First-principles data

| Crystal | System | Functional | Remark | Transition level ε(+/-) measured down from the CBM [eV] | E_C − ε(+1/-1) after any downhill hop in each charge state [eV] |
|---|---|---|---|---|---|
| H interstitial defect in amorphous InGaZnO4 | averaged over sites | DFT-HSE06 | a learned potential made the glass; not checked against measurements; the RPA puts such levels lower in energy; some of its traps are shallow in r2SCAN, and may ionise in a larger cell | -0.70 | -0.71 |